DFT results

## Cu₅Al in C2/m
r2SCAN meta-GGA results
λ at the reflectance dip: 450 nm
dip reflectance: 41 %

## ordered Hf₀.₅Ti₀.₅Zn₂ in F4̄3m
r2SCAN meta-GGA results
magnetization M: 0.4 μB per atom

## Fe2Co3Ga in P-3m1
r2SCAN meta-GGA results
electron occupation of the 3d subshell per iron atom: 6.6
mean energy of the filled iron 3d states measured from the Fermi level: -3.22 eV
electron occupation of the 3d subshell per cobalt atom: 7.9
mean energy of the filled cobalt 3d states measured from the Fermi level: -2.30 eV
electron occupation of the 4s subshell per gallium atom: 1.3
mean energy of the filled gallium 4s states measured from the Fermi level: -7.76 eV

## SiO₂ in Ibam
r2SCAN shifted to the HSE06 gap results
long-wavelength limit of the optical refractive index n∞: 1.51
optical permittivity ε_opt: 2.29
n at 589 nm: 1.52
birefringence in the long-wavelength limit: 0.002
birefringence at 589 nm: 0.002
reciprocal dispersive power: 92
experiment: SiO2 (phase not stated): size of the birefringence 0.009; SiO2 (quartz, P3121): refractive index 1.54 (rounded); SiO2 (α-quartz, P3121): electronic permittivity 2.4

## Zr₆AsS₂ in Pnnm
r2SCAN meta-GGA results
electron occupation of the 3p subshell per sulfur atom: 4.5
mean energy of the filled sulfur 3p states measured from the Fermi level: -5.79 eV

## YCo₆Ge₆ in Immm
r2SCAN meta-GGA results
formation energy from the elements: -0.2 eV per atom

## AmHP₄O₁₂ in P1̄
r2SCAN meta-GGA results
magnetic moment at the Am site: 5.47 μB

## LiNiPaS₃ in P2₁/m
r2SCAN meta-GGA results
hole effective mass at 3° from the a* axis: 0.87 m_e
hole effective mass along b: 2.6 m_e
valence-band hole effective mass at an angle of 3° to c: 5.3 m_e